Calculated properties

Q: What does PBEsol+SOC give for ErLi2Au3 [#123] (remark: not the ground state)?
A: The net moment is 0.38 μB/atom.